According to PBEsol, the (001) surface of monoclinic aluminum niobate (18.5 Å thick) has a calculated VBM–CBM gap of 3.3 eV.
At the r2SCAN level, TaMoRuCoRh4 (Amm2) shows a calculated VBM–CBM gap of 0.0 eV.
At the HSE06 level, ZnIr3 (P-6m2) shows a calculated VBM–CBM gap of 0.0 eV.
At the HSE06 level, NiPuC2 (Amm2) shows a calculated VBM–CBM gap of 0.0 eV.
At the vdW-DF3-opt2 level, HfScGe4 (Amm2) shows a calculated VBM–CBM gap of 0.0 eV.
According to mTASK, a 2D sheet of In2Te5 (diindium pentatelluride) (C2/m) (2 ML) has a calculated VBM–CBM gap of 1.6 eV.
According to HSE06, Co2HfSiGe (Cmcm) has a calculated VBM–CBM gap of 0.0 eV.
At the HSE03 level, the (100) surface of Sc5GeTe4 (I4/m) (18.2 Å film) shows a calculated VBM–CBM gap of 0.0 eV.
At the mBEEF level, Pb2SrTe3 (C2/m) shows a calculated VBM–CBM gap of 1.5 eV.
According to r2SCAN-L, Ba5Zn6 (P-6m2) has a calculated VBM–CBM gap of 0.0 eV.
According to HISS, a (0001) film of Zr3In (about 10 Å thick, with Al for the outermost In) has a calculated VBM–CBM gap of 0.0 eV.
At the LDA level, Sn5ZnMg2O8 (Pmm2) shows a calculated VBM–CBM gap of 1.2 eV.
At the HSE06 level, Tl2BeSiTe4 (I-42m) shows a calculated VBM–CBM gap of 0.8 eV.
At the HSE06 level, a thin (001)-oriented layer of NiCo2 (approximately 10 Å thick, {100} in cubic notation, with rhodium replacing the outermost cobalt) shows a calculated VBM–CBM gap of 0.0 eV.
At the HSE06 level, InSb3Se6 (P21/m) shows a calculated VBM–CBM gap of 0.8 eV.
At the HSEsol level, the (100) surface of AlAg3La (I4mm) (8.6 Å thick) shows a calculated VBM–CBM gap of 0.0 eV.
According to PBEsol, the (11-20) surface of HfBeSi (P6_3/mmc) (7.4 Å thick) has a calculated VBM–CBM gap of 0.0 eV.
According to HISS, the (100) surface of Pt6IrFe (I4/mmm) (7.7 Å thick) has a calculated VBM–CBM gap of 0.0 eV.
According to TM, the (100) surface of Ag3SiTe4 (I-42m) (15.4 Å film) has a calculated VBM–CBM gap of 0.0 eV.
According to PBEsol, the (010) surface of orthorhombic silver indium selenide (8.5 Å thick) has a calculated VBM–CBM gap of 1.0 eV. When bulk AgInSe2 (chalcopyrite, I-42d) is measured, the band gap is 1.2 eV (298 K).
At the r2SCAN+SOC level, MoW2Nb (Immm) shows a calculated VBM–CBM gap of 0.0 eV.
At the HSE06 level, Ta4VTiHf2Ge4 (Amm2) shows a calculated VBM–CBM gap of 0.0 eV.
According to HSE06, the (100) surface of WHfS4 (P2_1) (11.3 Å thick) (remark: doubtful: the gap is so narrow that the bands may be crossed or inverted) has a calculated VBM–CBM gap of 0.1 eV.
At the PBEsol level, W2Ta (P2_1/m) shows a calculated VBM–CBM gap of 0.0 eV.
At the r2SCAN level, the (110) surface of Ni2LaGeSb (P4/nmm) (6.4 Å thick) shows a calculated VBM–CBM gap of 0.0 eV.
According to HSE06, the (110) surface of SnZnCoRh (F-43m) (4.3 Å thick) has a calculated VBM–CBM gap of 0.0 eV.
According to HSE06, a thin (0001)-oriented layer of Ge3N4 (germanium nitride) (≈8 Å thick, N → Sb substitution at the outermost N sites) has a calculated VBM–CBM gap of 1.3 eV.
According to PBEsol, a thin (110)-oriented layer of InPt2Sc (~7 Å thick) has a calculated VBM–CBM gap of 0.0 eV.
At the HSE06 level, La2Lu4IrTe2 (Amm2) shows a calculated VBM–CBM gap of 0.0 eV.
According to PBEsol, the (11-20) surface of AuFeSr2O6 (R-3) (11.2 Å thick) (remark: not the ground state) has a calculated VBM–CBM gap of 0.0 eV.
According to PBEsol, the (110) surface of La3Ag2Al4 (C2/m) (8.5 Å film) has a calculated VBM–CBM gap of 0.0 eV.
At the HISS level, the (001) surface of Sn3AuNi (P2_1/c) (8.4 Å thick) shows a calculated VBM–CBM gap of 0.0 eV.